Computed values

Task: estimate the r2SCAN+rVV10 result for the (0001) surface of Mo13N24 in R-3m.
Answer: surface formation energy 2.23 J m⁻²

Task: estimate the r2SCAN+rVV10 result for a (1 1 0) slab of In3AlN4 (indium aluminum nitride) in I-42m.
Answer: surface formation energy 1.95 J m⁻²

Task: estimate the DFT-r2SCAN result for a (1 1 1) slab of Hf8N2O in C2/m.
Answer: surface formation energy 2.19 J m⁻²

Q: What does DFT-r2SCAN give for a (0 0 1) slab of CoScCrO4 (cobalt scandium chromium oxide) in Imma (remark: may be polar)?
A: The surface formation energy is 1.38 J m⁻².

Task: estimate the DFT-r2SCAN result for the (110) surface of NiGaGe in F-43m (no spin).
Answer: surface formation energy 1.23 J m⁻²

Task: estimate the DFT-r2SCAN result for the (110) surface of SmNb3O9 in Pna21.
Answer: surface formation energy 1.17 J m⁻²

Q: What does DFT-r2SCAN give for the (110) surface of Na2HfTeO6 in P21/c?
A: The surface formation energy is 1.36 J m⁻².

Task: estimate the DFT-r2SCAN result for a (1 0 0) slab of As5Er3O12 in P1 (remark: may be polar).
Answer: surface formation energy 0.72 J m⁻²

Task: estimate the r2SCAN+U result for a (1 0 0) slab of Ca4V2O9 (calcium vanadium oxide) in P21/c.
Answer: surface formation energy 0.49 J m⁻²

Task: estimate the r2SCAN+rVV10 result for a (0001) slab of NaMoAs2 (sodium molybdenum arsenide) in P-6m2.
Answer: surface formation energy 0.74 J m⁻²

Task: estimate the DFT-r2SCAN result for a (0 0 1) slab of Ag2CuTaTe4 (silver copper tantalum telluride) in P-42m.
Answer: surface formation energy 0.35 J m⁻²

Q: What does r2SCAN+rVV10 give for the (010) surface of Al7Sb2Te8 in C2?
A: The surface formation energy is 0.32 J m⁻².

Task: estimate the DFT-r2SCAN result for a (1 0 0) slab of Al3GeP2 in I-4m2.
Answer: surface formation energy 0.93 J m⁻²

Q: What does DFT-r2SCAN give for the (101) surface of AgHg2AlTe4 in I-42m (remark: perhaps lowered by a distortion)?
A: The surface formation energy is 0.22 J m⁻².

Task: estimate the DFT-r2SCAN result for a (0 0 1) slab of GeLa2Si in P21/m.
Answer: surface formation energy 0.70 J m⁻²

Task: estimate the r2SCAN+U result for a (0 0 1) slab of Ca4Fe14O25 (calcium iron oxide) in C2 (remark: may be polar).
Answer: surface formation energy 1.56 J m⁻²

Q: What does DFT-r2SCAN give for a (1 0 5) slab of intermetallic V3Tc2 in I4/mmm?
A: The surface formation energy is 3.17 J m⁻².

Task: estimate the DFT-r2SCAN result for a (12-32) slab of intermetallic SrCu9Al4 in R3c.
Answer: surface formation energy 1.44 J m⁻²

Q: What does DFT-r2SCAN give for a (0 1 0) slab of BaCaO4 in P21/c?
A: The surface formation energy is 0.56 J m⁻².

Task: estimate the r2SCAN+rVV10 result for a (0 2 1) slab of Cd4ZnBe3S8 (cadmium zinc beryllium sulfide) in Pc.
Answer: surface formation energy 0.61 J m⁻²

Task: estimate the DFT-r2SCAN result for a (0 0 1) slab of Li2Sb3Sc6Te6 in C2/m.
Answer: surface formation energy 0.25 J m⁻²

Task: estimate the DFT-r2SCAN result for a (0 0 1) slab of BOTi2 in I41/amd.
Answer: surface formation energy 1.00 J m⁻²

Q: What does DFT-r2SCAN give for a (11-23) slab of Ir3Pt5P3 (iridium platinum phosphide) in R3m?
A: The surface formation energy is 1.58 J m⁻².

Task: estimate the DFT-r2SCAN result for the (017) surface of HfSnO4 in Amm2.
Answer: surface formation energy 1.48 J m⁻²

Q: What does DFT-r2SCAN give for the (110) surface of BiCuI4 in P4122?
A: The surface formation energy is 0.09 J m⁻².

Task: estimate the r2SCAN+rVV10 result for a (0 1 1) slab of AlBa2BiS4Se in Pnma.
Answer: surface formation energy 0.40 J m⁻²

Q: What does DFT-r2SCAN give for a (1 0 0) slab of ScTi5N3 (scandium titanium nitride) in Imma?
A: The surface formation energy is 1.68 J m⁻².

Task: estimate the r2SCAN+U result for a (2 0 1) slab of Ba4HfMn3O32P8 in C2/m (remark: may be polar).
Answer: surface formation energy 0.79 J m⁻²

Task: estimate the DFT-r2SCAN result for a (20-21) slab of MgHfS2 (magnesium hafnium sulfide) in P63/mmc (remark: may be polar).
Answer: surface formation energy 0.99 J m⁻²

Q: What does r2SCAN+rVV10 give for a (0001) slab of intermetallic KPt3In5Ga in P-3m1?
A: The surface formation energy is 0.17 J m⁻².

Q: What does DFT-r2SCAN give for a (1 1 0) slab of Zn3BeSe4 (zinc beryllium selenide) in P-43m?
A: The surface formation energy is 0.44 J m⁻².

Task: estimate the DFT-r2SCAN result for a (10-14) slab of Ba4Zn4Ge19 (barium zinc germanide) in R3c (remark: may be polar).
Answer: surface formation energy 0.77 J m⁻²